Simulation summary

| crystal | space group | method | remark | electron effective mass [m_e] |
|---|---|---|---|---|
| AuHg2AlS4 | I-42m, tetragonal | r2SCAN meta-GGA | doubtful: the gap is so narrow that the bands may be inverted | 0.08 |
| Cs2SnBrI3 | Immm, orthorhombic | HLE16 | - | 0.22 |
| PdTl2Cl6 | Fm-3m, cubic | BLYP | - | 0.81 |
| NaBeP | P4/nmm | rSCAN | - | 0.44 |
| Ca2PbSnO6 | P2_1/c, monoclinic | r²SCAN+rVV10 | - | 0.47 |
| Ba2RhTaO6 | Fm-3m | DFT (PBEsol) | doubtful | 0.43 |
| SbVO4 | I4_1/amd, tetragonal | HSE06 hybrid DFT | - | 0.90 |
| Zn3InAlSe6 | R3, rhombohedral | DFT (PBEsol) | - | 0.13 |
| SrZrO2Te | P4mm, tetragonal | TASK | - | 0.43 |
| Y4GaN5 | Immm, orthorhombic | OFR2 | - | 0.28 |
| La2CF2 | P-3m1, trigonal | DFT (PBEsol) | - | 0.65 |
| SnGe5N8 | Pm, monoclinic | HSEsol+SOC | - | 0.25 |
| AlAsGeSe | P3m1, trigonal | rSCAN | - | 0.45 |
| SrAgI2Br | C2, monoclinic | r²SCAN+D3(BJ) | - | 0.29 |
| Be4ZnCdSe6 | P1, triclinic | r2SCAN meta-GGA | - | 0.39 |
| Ba3La4S9 | R3, rhombohedral | r²SCAN+D3(BJ)-ATM | - | 1.35 |
| LuInAl2O6 | P-3m1 | mBEEF | - | 0.43 |
| BaSrPH | P6_3mc, hexagonal | r2SCAN meta-GGA | - | 1.45 |
| InGa6As7 | I-4m2, tetragonal | DFT (PBEsol) | doubtful: the gap is so narrow that the bands may be inverted | 0.02 |
| Cd4SSeTe2 | P-42m, tetragonal | r2SCAN meta-GGA | - | 0.10 |
| Cs2Na3AgF6 | C2 | DFT (PBEsol) | - | 0.55 |
| CsRb3Pd2H8 | P-4, tetragonal | DFT (PBEsol) | - | 1.03 |
| LiBiOSe | P4/nmm, tetragonal | SCAN | - | 0.27 |
| Sn2OFI | Cmme, orthorhombic | SG4 | doubtful | 0.34 |